DFT results

Task: estimate the DFT-LDA result for a bilayer of MoSiGeN4 (N-Si-N-Mo-N-Ge-N from the bottom) on MoSi2N4 in AbBcBbA CaAbAaC stacking (sites lettered from the bottom, anions in capitals, strained to a common lattice) (remark: not checked against measurements).
Answer: valence band maximum relative to the vacuum above -6.020 eV and conduction band minimum relative to the vacuum above -4.634 eV

Task: estimate the r²SCAN+rVV10 result for 2L MoSSe (SMoSe–SeMoS, AbA BcB stacking) (at -4% biaxial strain, sites lettered from the bottom, anions in capitals) (remark: not checked against measurements).
Answer: valence band maximum relative to the vacuum above (at K) -6.128 eV, share of the valence band maximum on layer 1 from the bottom 0.00 %, share of the valence band maximum on layer 2 from the bottom 100 %, conduction band minimum relative to the vacuum above (at 0.56 of the way from Γ to K) -4.657 eV, share of the conduction band minimum on layer 1 from the bottom 54 % and share of the conduction band minimum on layer 2 from the bottom 46 %

Q: What does DFT-LDA give for a bilayer of GaSe-type GaInTe2 (Te-In-Ga-Te from the bottom) on GaSe-type GaInTe2 (Te-Ga-In-Te from the bottom) in AbbA BccB stacking (sites lettered from the bottom, anions in capitals) (remark: not checked against measurements)?
A: The valence band maximum relative to the vacuum above is -5.065 eV and the conduction band minimum relative to the vacuum above is -4.223 eV.

Q: What does rev-vdW-DF2 with spin-orbit coupling give for the GaSe monolayer supported on a polar α-In2Se3-like In2Te3 monolayer (2×2 on √3×√3 cells, rotated by 30°, the polar layer strained to fit, the polar layer's dipole away from GaSe, which lies on its sixfold side) (remark: not checked against measurements)?
A: The valence band maximum relative to the vacuum above (at Γ in the supercell's folded zone) is -5.446 eV, the share of the valence band maximum on layer 1 from the bottom is 100 %, the share of the valence band maximum on layer 2 from the bottom is 0.00 %, the conduction band minimum relative to the vacuum above (at Γ in the supercell's folded zone) is -4.901 eV, the share of the conduction band minimum on layer 1 from the bottom is 89 % and the share of the conduction band minimum on layer 2 from the bottom is 11 %.

Q: What does optB86b-vdW give for SnSSe stacked AbC AcB on a SnSe2 layer, its S side down and Se side up (S-Sn-Se) (sites lettered from the bottom, anions in capitals, strained to a common lattice) (remark: not checked against measurements)?
A: The valence band maximum relative to the vacuum above is -5.767 eV and the conduction band minimum relative to the vacuum above is -5.336 eV.

Task: estimate the r²SCAN+rVV10 result for 2L Al2Te3 (α-In2Se3 type, fourfold sides inward, AcBbA BcCaB) (sites lettered from the bottom, anions in capitals) (remark: not checked against measurements).
Answer: valence band maximum relative to the vacuum above (at 0.26 of the way from Γ to M) -5.855 eV, share of the valence band maximum on layer 1 from the bottom 1 %, share of the valence band maximum on layer 2 from the bottom 99 %, conduction band minimum relative to the vacuum above (at 0.91 of the way from Γ to M) -4.805 eV, share of the conduction band minimum on layer 1 from the bottom 57 % and share of the conduction band minimum on layer 2 from the bottom 43 %

Q: What does r²SCAN+rVV10 give for a bilayer of PtSSe (Se-Pt-S from the bottom) on PtSSe (S-Pt-Se from the bottom) in AbC AbC stacking (sites lettered from the bottom, anions in capitals) (remark: not checked against measurements)?
A: The valence band maximum relative to the vacuum above (at 0.25 of the way from Γ to K) is -6.348 eV, the share of the valence band maximum on layer 1 from the bottom is 50 %, the share of the valence band maximum on layer 2 from the bottom is 50 %, the conduction band minimum relative to the vacuum above (at 0.50 of the way from Γ to M) is -5.110 eV, the share of the conduction band minimum on layer 1 from the bottom is 50 % and the share of the conduction band minimum on layer 2 from the bottom is 50 %.

Q: What does rev-vdW-DF2 give for a SnSSe (S-Sn-Se from the bottom) on ZrSe2 bilayer in AbC AbC stacking (sites lettered from the bottom, anions in capitals, strained to a common lattice) (remark: not checked against measurements)?
A: The valence band maximum relative to the vacuum above is -5.560 eV and the conduction band minimum relative to the vacuum above is -5.373 eV.

Q: What does r²SCAN+rVV10 give for PtSSe(Se-Pt-S)/PtS2 in AbC BcA stacking, PtSSe on top and its atoms listed from the bottom (sites lettered from the bottom, anions in capitals, strained to a common lattice) (remark: not checked against measurements)?
A: The valence band maximum relative to the vacuum above (at 0.23 of the way from Γ to K) is -6.577 eV, the share of the valence band maximum on layer 1 from the bottom is 16 %, the share of the valence band maximum on layer 2 from the bottom is 84 %, the conduction band minimum relative to the vacuum above (at 0.50 of the way from Γ to M) is -5.314 eV, the share of the conduction band minimum on layer 1 from the bottom is 82 % and the share of the conduction band minimum on layer 2 from the bottom is 18 %.

Task: estimate the DFT-LDA result for a bilayer of MoSiGeN4 (N-Si-N-Mo-N-Ge-N from the bottom) on WSi2N4 in AbBcBbA BcCaCcB stacking (sites lettered from the bottom, anions in capitals, strained to a common lattice) (remark: not checked against measurements).
Answer: valence band maximum relative to the vacuum above -5.669 eV and conduction band minimum relative to the vacuum above -4.498 eV

Task: estimate the PBEsol with spin-orbit coupling result for a SnGeSeTe monolayer of the SnS structure type whose top side carries Ge and Se and whose bottom side carries Sn and Te (relaxed from a polar start) (remark: not checked against measurements; another form is lower than the polar one).
Answer: valence band maximum relative to the vacuum above (at 0.78 of the way from Γ to X) -4.391 eV and conduction band minimum relative to the vacuum above (at 0.89 of the way from Γ to Y) -3.771 eV

Q: What does r²SCAN+rVV10 give for an antiparallel bilayer of GaSe-type InS on SnSe2 in AbC BaaB stacking (sites lettered from the bottom, anions in capitals, strained to a common lattice) (remark: not checked against measurements)?
A: The valence band maximum relative to the vacuum above (at 0.25 of the way from Γ to M) is -6.419 eV, the share of the valence band maximum on layer 1 from the bottom is 100 %, the share of the valence band maximum on layer 2 from the bottom is 0.00 %, the conduction band minimum relative to the vacuum above (at M) is -5.328 eV, the share of the conduction band minimum on layer 1 from the bottom is 98 % and the share of the conduction band minimum on layer 2 from the bottom is 2 %.

Task: estimate the HSE06 on r²SCAN+rVV10 geometries result for 1L Al2Se2Te (α-In2Se3 prototype, bottom→top Se-Al-Te-Al-Se) (relaxed from a polar start, fourfold metal below and sixfold above) (remark: not checked against measurements; another form is lower than the polar one).
Answer: valence band maximum relative to the vacuum above (at Γ) -5.928 eV and conduction band minimum relative to the vacuum above (at M) -4.840 eV

Q: What does rev-vdW-DF2 give for a bilayer of WSiGeN4 (N-Ge-N-W-N-Si-N from the bottom) on WSi2N4 in AbBcBbA CaAbAaC stacking (sites lettered from the bottom, anions in capitals, strained to a common lattice) (remark: not checked against measurements)?
A: The valence band maximum relative to the vacuum above is -4.806 eV and the conduction band minimum relative to the vacuum above is -3.409 eV.

Q: What does r²SCAN+rVV10 give for a P-stacked heterobilayer of GaSe-structured AlSe over PtSe2 with the AbC BccB stacking sequence (sites lettered from the bottom, anions in capitals, strained to a common lattice) (remark: not checked against measurements)?
A: The valence band maximum relative to the vacuum above (at 0.24 of the way from Γ to K) is -5.665 eV, the share of the valence band maximum on layer 1 from the bottom is 64 %, the share of the valence band maximum on layer 2 from the bottom is 36 %, the conduction band minimum relative to the vacuum above (at 0.48 of the way from Γ to M) is -4.243 eV, the share of the conduction band minimum on layer 1 from the bottom is 97 % and the share of the conduction band minimum on layer 2 from the bottom is 3 %.

Task: estimate the HSE06 on r²SCAN+rVV10 geometries result for single-layer GaInSeTe2 with the α-In2Se3 structure, layer sequence Te–Ga–Se–In–Te from the bottom (relaxed from a polar start, fourfold metal below and sixfold above) (remark: not checked against measurements).
Answer: valence band maximum relative to the vacuum above (at Γ) -5.782 eV and conduction band minimum relative to the vacuum above (at Γ) -4.747 eV